Simulation summary

Task: estimate the binary-encounter-Bethe (BEB) theory on G0W0 levels//ωB97X-D3(BJ) result for gaseous Si(OMe)4 (name: tetramethoxysilane) (remark: not checked against measurements).
Answer: electron energy at which the ionization cross section peaks 83 eV

Q: What does binary-encounter-Bethe (BEB) theory on G0W0 levels//ωB97X-D3(BJ) give for gaseous Si(OH)(OEt)2 (name: diethoxo(hydroxo)silicon) (remark: not checked against measurements)?
A: The electron energy at which the ionization cross section peaks is 80 eV.

Task: estimate the binary-encounter-Bethe (BEB) theory on G0W0 levels//ωB97X-D3(BJ) result for gaseous PO2F (name: fluorodioxophosphorus) (remark: not checked against measurements).
Answer: electron energy at which the ionization cross section peaks 102 eV

Q: What does binary-encounter-Bethe (BEB) theory on G0W0 levels//ωB97X-D3(BJ) give for gaseous AlMe2(SiCl3) (name: dimethyl(trichlorosilyl)aluminium) (remark: not checked against measurements)?
A: The electron energy at which the ionization cross section peaks is 66 eV.